{"formula": "YScAl₂O₆", "sg": "Imm2, No. 44", "xc": "DFT-r2SCAN", "mean distance from Sc to its 5 nearest neighbours [Å]": 2.157}